DFT results

[r2SCAN] Zr5In2C3H2 (P3m1): magnetization M = 0.00 μ_B/atom